Simulation summary

[HSEsol] NaCa2LaS4 (I4/mmm): calculated electronic band gap = 3.13 eV
[rev-vdW-DF2] NbTe3 (P21/m): volume per atom = 27.2 Å3/atom
[r²SCAN+rVV10] CuGa2O4 (I41/amd): total magnetic moment per atom = 0.00 μB per atom
[DFT (r2SCAN)] ScRe5B3 (Fmmm): shear modulus = 156 GPa, tensile modulus = 404 GPa
[DFT (r2SCAN)] LaYIr2Sn (P42/mnm), spin-paired calculation: calculated electronic band gap = 0.00 eV
[r²SCAN+rVV10] hexagonal Y2O2S (P-3m1): bulk modulus B = 130 GPa
[DFT (r2SCAN)] KSmB4O8 (P21212): D_calc = 3.47 g/cm³, energy relative to competing phases = 45 meV/atom
[DFT (r2SCAN)] Hf3Pb2C2 (R-3m), spin-paired calculation: E_f = -0.66 eV per atom